First-principles data

Within CCSD(T)//ωB97X-D3(BJ), gaseous GaCl2(NC4H8) (name: dichloro(pyrrolidino)gallium) (remark: not checked against measurements) is found to have a first adiabatic ionization energy of 8.18 eV, an electron affinity (adiabatic) of 1.15 eV and a vertical detachment energy (VDE) of the anion of 2.29 eV.
An O atom (bonded to 3 Ga at 1.80 to 2.00 Å) in a-GaZnO (Ga:Zn = 2:1) (pristine structure from quench run 5) was studied in LAK on r²SCAN geometries (remark: such values missed their lab check; a learned potential made the glass), where its ¹⁷O QCC (C_Q) equals 4.71 MHz.
A pair made of an yttrium substitutional on aluminum and a boron substitutional on aluminum in aluminum nitride (AlN) (charge -1, Cs symmetry, atom: the defect's B, with 3 N and 2 Al as neighbours) was studied in r2SCAN, where its highest local vibrational mode (LVM) frequency with only this atom allowed to move equals 813 cm-1, its second-highest vibrational wavenumber from the single-atom partial Hessian (all other atoms frozen) equals 712 cm-1 and its lowest principal Einstein frequency of the atom with the rest of the lattice held fixed equals 554 cm-1.
One Ar atom in amorphous ZrSiO4 network was studied in transition-state theory on rev-vdW-DF2 on r²SCAN+rVV10 geometries (remark: not checked against measurements; a learned potential made the glass; uncertain by an order of magnitude or more; a real film may be far more permeable), where its log10 of the permeation coefficient in mol/(m·s·Pa) (low-pressure limit, 25 °C, median of 5 cells) equals -60.4, its log10 of the permeation coefficient in mol/(m·s·Pa) (low-pressure limit, 200 °C, median of 5 cells) equals -43.4, its log10 of the permeation coefficient in mol/(m·s·Pa) (low-pressure limit, 400 °C, median of 5 cells) equals -34.7 and its log10 of the permeation coefficient in mol/(m·s·Pa) (low-pressure limit, 900 °C, median of 5 cells) equals -26.0.